Task: estimate the DFT (PBEsol) result for Zn2InAl3O8 (Cm, no. 8).
Answer: computed Eg (direct) 2.138 eV

Task: estimate the rSCAN result for InGaAl2O6 (R3, no. 146) (remark: doubtful: it includes the strain energy of another functional's geometry).
Answer: ΔHf -2.57 eV/atom

Task: estimate the DFT (PBE) result for Co2PtPd (P4/mmm, no. 123).
Answer: mass per unit volume 12.98 g/cm³, average nearest-neighbour interatomic distance 2.659 angstrom, unit-cell parameter a 2.681 angstrom, length of lattice vector c 7.463 angstrom and mean bond length between the Co site and its 12 nearest neighbours 2.667 angstrom

Q: What does DFT (PBEsol) give for Zn3PAs (P-6m2, no. 187)?
A: The unit-cell parameter a is 3.984 angstrom, the length of lattice vector c is 7.092 angstrom, the mass per unit volume is 5.145 g/cm³ and the average nearest-neighbour interatomic distance is 2.374 angstrom.

Task: estimate the LAK result for SiGe5P8 (Pm) (remark: doubtful: it includes the strain energy of another functional's geometry).
Answer: ΔHf 0.23 eV/atom

Q: What does SevenNet-0 (machine-learned potential) give for Co4GeSi3 (R3, no. 146) (-0.75% isotropic strain within the (0001) plane)?
A: The V/N is 11.2 Å^3/atom.

Q: What does PBE+U give for FeGe2V2O8 (P2_1/c, no. 14)?
A: The magnetic moment is 0.00 Bohr magnetons per atom.

Task: estimate the DFT (PBE) result for CdZn3S2Se2 (P3m1, no. 156).
Answer: unit-cell parameter a 4.015 angstrom, length of lattice vector c 13.32 angstrom, mass per unit volume 4.740 g/cm³, average nearest-neighbour interatomic distance 2.441 angstrom, shortest Cd nearest-neighbour distance 2.548 angstrom and first-shell Cd bond distance (max.) 2.602 angstrom